Computed values

Compound; Space group; Method; Result
Ba2NbMoO6; No. 166; HSE; calculated band gap Eg 1.14 eV
ErHfZnSi2; No. 59; r²SCAN; V/N 17.9 Å^3/atom
TiAl3-type TaPt3 (1 1 6) surface; -; r²SCAN; E_surf 2.35 J/m²
CuFeSeS; No. 24; r²SCAN+rVV10; net magnetic moment μ 0.00 Bohr magnetons per atom